First-principles data

We ran r²SCAN on a Pb-on-Al substitution (Pb_{Al}) (site 1 of 2) in Al2Ga5InAs8 (R3m) (1 in every 6 substituted) (remark: doubtful) and found that its net spin magnetisation per cell is 0.375 μB and its maximum spin magnetic moment on a single atom is 0.043 μB.
When K2RbBr3 (P1) is calculated with r²SCAN, the theoretical band-gap energy is 4.83 eV.
When Y2NO (R-3m) is calculated with SevenNet-0 (machine-learned potential) (remark: without LO-TO splitting), the highest optical phonon frequency at Γ is 355 cm^-1.
We ran r2SCAN+D3(BJ) on CuY2Se (100) (Cmcm) (11.6 Å thin film) and found that its work function Φ is 2.80 eV.
We ran LDA on a P-on-Se substitution (P_{Se}) (site 1 of 2) in BiCu2YO2Se2 (P4mm) (1 in every 8 substituted) (remark: doubtful) and found that its net spin magnetisation per cell is 0.208 μB and its maximum spin magnetic moment on a single atom is 0.065 μB.
When V6PdPtGe4 (Pm) is calculated with r²SCAN, the heat of formation is -0.29 eV atom⁻¹.
When Al2Au3 (100) (Pnma) (11.9 Å thin film) is calculated with BLYP, the theoretical band-gap energy is 0.00 eV.
We ran GGA-PBEsol on VPbO3Cl (001) (Pnma) (7.1 Å thin film) and found that its electron affinity is 5.15 eV.
We ran HSE06 on Cu6CaGe2 (P4/mmm) and found that its theoretical band-gap energy is 0.00 eV.
We ran HSE06 on Ca3Sr2Ba (110) (P4/mmm) (9.7 Å thin film) (remark: doubtful: it includes the strain energy of another functional's geometry) and found that its surface energy is 0.38 J/m².
When CuNiCoTi (P4mm) is calculated with EAM (force field), the elastic stiffness coefficient c11 is 125.7 GPa, the elastic stiffness coefficient c12 is 134.6 GPa, the elastic stiffness coefficient c13 is 116.0 GPa, the elastic stiffness coefficient c33 is 150.0 GPa and the elastic stiffness coefficient c44 is 84.90 GPa.
We ran r²SCAN on a neutral Y antisite on the Ir site (Y_{Ir}) (4-fold site) in Ir7Y4Ge6 (Im-3m) (34-atom supercell, referenced to the pure elements) and found that its energy of formation is 2.35 eV.
We ran HSE06 on Ag2MgGeS4 (Pmn2_1) and found that its theoretical maximum gap around the Fermi energy is 2.210 eV and its theoretical energy of the lowest unoccupied state relative to the highest occupied state is 2.210 eV.
We ran LDA on Zr2Sc2O7 (C2/m) (remark: doubtful: it includes the strain energy of another functional's geometry) and found that its heat of formation is -3.70 eV atom⁻¹.
When the (110) surface of Au2GaSb (I-42d) (8.0 Å film) is calculated with GGA-PBEsol, the D(E) averaged from about 0.2 eV below to about 0.2 eV above EF is 0.454 states/eV per atom.
We ran optB86b-vdW on NbCo4Al5 (P4/mmm) and found that its D(E) averaged from about 0.2 eV below to about 0.2 eV above EF is 0.533 states/eV per atom.
We ran HISS on SrCuInS3 (P21/m) (remark: doubtful) and found that its mh* (harmonic average over directions) is 0.991 mₑ.
When Zr2SiGe (Pmc2_1) is calculated with GGA-PBEsol, the D(E) averaged from about 0.4 eV below to about 0.4 eV above EF is 0.298 states/eV per atom.
When HfTiCN (110) (P4/mmm) (11.0 Å thin film) is calculated with BLYP (remark: doubtful: it includes the strain energy of another functional's geometry), the surface energy is 1.11 J/m².
When manganese dibromide (P6_3mc) is calculated with rev-vdW-DF2, the magnetic moment is 1.67 μ_B/atom.
We ran HSE06 on a neutral In-on-Sb antisite (site 1 of 4) in In4GaPSb4 (Cm) (30-atom cell, from the pure elements) (remark: doubtful: it includes the strain energy of another functional's geometry) and found that its energy of formation is 1.98 eV.
When a Sc-on-Mo substitution (Sc_{Mo}) in MoTiS2Te2 (P-6m2) (1 in every 4 substituted) is calculated with rev-vdW-DF2, the D(E) averaged from about 0.4 eV below to about 0.4 eV above EF is 0.740 states/eV per atom.
We ran r2SCAN+SOC on GaTi2Ge3 (010) (Amm2) (10.9 Å thin film) and found that its D(E) averaged from about 0.2 eV below to about 0.2 eV above EF is 0.559 states/eV per atom.
When Ag substituting for Pt in Pt2Sn3 (P63/mmc) (8.33% Ag) is calculated with r²SCAN, the lattice parameter along the a axis is 4.390 angstrom, the length of lattice vector c is 13.07 angstrom, the mean distance between the dopant and its 8 nearest neighbours is 2.859 angstrom and the volume change per atom is 1.066 %.